Simulation summary

free-standing HfO<sub>2</sub> slab (parent phase: polar orthorhombic Pca21, orientation: (010), cation layers: 5), polar axis c, bare / r2SCAN+rVV10 (remark: not checked against measurements; it may have no barrier to the lower form; only metastable) / surface energy (mean of both faces) 2.4 J/m² / energy relative to the bulk monoclinic (P21/c) phase 834.4 meV per cation / energy above the lowest structure found for this film 126 meV per cation / magnitude of the difference between its faces' vacuum levels 0.06 eV